Calculated properties

## InSc3Y2N6 (space group #47), Si substitutional on In (Si_In), 1 out of 4
r²SCAN+D3(BJ)-ATM results
substitution energy: -0.36 eV

## AlFe8Nb2Ta (space group #156), neutral Nb vacancy defect (Vac_Nb) (next to 3 Al, 12 Fe and 1 Ta), calculated in a cell of 36 atoms
r2SCAN results
mean outward shift of the defect site's first shell of neighbours: -0.019 Å
largest shift of a host atom: 0.150 Å

## GaKSe2(001) slab (space group #15), film thickness 5.4 Å
optB88-vdW results
ionization energy: 5.09 eV

## CdPdLa (space group #157), neutral Pd interstitial (Pd_i), 27-atom simulation cell, with respect to the elemental phases
HSE06 results
remark: doubtful: it includes the strain energy of another functional's geometry
defect formation energy: 0.51 eV